DFT results

| crystal | case | method | remark | energy of the highest filled state with respect to the polar Pca2_1 phase's, with the anions as the alignment reference [eV] | CBM relative to the polar Pca21 phase's CBM, anion-aligned [eV] |
|---|---|---|---|---|---|
| antipolar orthorhombic (Pbca) HfO2 with Fe on 12.5% of the cation sites and compensating vacancies on 3.12% of the O sites | stress-free, one quasi-random Hf28Fe4O62 cell | HSE06 on r2SCAN+rVV10 geometries | not checked against measurements; an electronic state is unsure | -0.24 | 0.04 |